Computed values

Q: What does r²SCAN give for orthorhombic Li2MgSiSe4 (Pna2_1)?
A: The optical dielectric constant calculated with r2SCAN is 4.46.

Q: What does r²SCAN give for monoclinic Na2H2S3O10F2 (C2)?
A: The optical dielectric constant calculated with r2SCAN is 1.93.

Task: estimate the r²SCAN result for tetragonal RaSr2SeBr4 (I4/mcm).
Answer: optical dielectric constant calculated with r2SCAN 3.93

Q: What does r²SCAN give for cubic RbLiHfF6 (F-43m)?
A: The optical dielectric constant calculated with r2SCAN is 2.07.

Q: What does r²SCAN give for trigonal RbAl(SeO4)2 (P-3m1)?
A: The optical dielectric constant calculated with r2SCAN is 2.49.

Q: What does r²SCAN give for monoclinic NaHSO4·H2O (Cc)?
A: The optical dielectric constant calculated with r2SCAN is 2.14.

Task: estimate the r²SCAN result for cubic antiperovskite Sr3SbN.
Answer: optical dielectric constant calculated with r2SCAN 8.21

Task: estimate the r²SCAN result for BaP2N4 (F-43m).
Answer: optical dielectric constant calculated with r2SCAN 4.12

Q: What does r²SCAN give for tetragonal K2Cd(N3)4 (I-4)?
A: The optical dielectric constant calculated with r2SCAN is 2.48.

Task: estimate the r²SCAN result for RbIO3 (R3m).
Answer: optical dielectric constant calculated with r2SCAN 3.50

Task: estimate the r²SCAN result for trigonal Li5Te2Br (P3m1).
Answer: optical dielectric constant calculated with r2SCAN 3.96

Task: estimate the r²SCAN result for NaSbO2 (C2/c).
Answer: optical dielectric constant calculated with r2SCAN 4.24

Q: What does r²SCAN give for malayaite (CaSnSiO5)?
A: The optical dielectric constant calculated with r2SCAN is 3.21.

Task: estimate the r²SCAN result for monoclinic Hg2Cd3S4Cl2 (Cm).
Answer: optical dielectric constant calculated with r2SCAN 5.45

Q: What does r²SCAN give for jadeite (NaAlSi2O6) (C2/c)?
A: The optical dielectric constant calculated with r2SCAN is 2.73.

Q: What does r²SCAN give for hexagonal RbScSiO4 (P6_3)?
A: The optical dielectric constant calculated with r2SCAN is 2.63.

Q: What does r²SCAN give for ReTeS (F-43m)?
A: The optical dielectric constant calculated with r2SCAN is 15.48.

Q: What does r²SCAN give for BaSr3S4 (Pm-3m)?
A: The optical dielectric constant calculated with r2SCAN is 4.31.

Task: estimate the r²SCAN result for hexagonal Na2S (P6_3/mmc).
Answer: optical dielectric constant calculated with r2SCAN 3.69

Q: What does r²SCAN give for rhombohedral GeAs2Te4 (R-3m)?
A: The optical dielectric constant calculated with r2SCAN is 73.44.

Q: What does r²SCAN give for tetragonal CsSr2Br4Cl (I4/mcm)?
A: The optical dielectric constant calculated with r2SCAN is 3.08.

Task: estimate the r²SCAN result for triclinic Rb2Li2SnO4 (P-1).
Answer: optical dielectric constant calculated with r2SCAN 2.89

Q: What does r²SCAN give for monoclinic Ca3(CN2)Te2 (C2/m)?
A: The optical dielectric constant calculated with r2SCAN is 4.89.

Q: What does r²SCAN give for rhombohedral Cs2Mg(CO3)2 (R-3m)?
A: The optical dielectric constant calculated with r2SCAN is 2.68.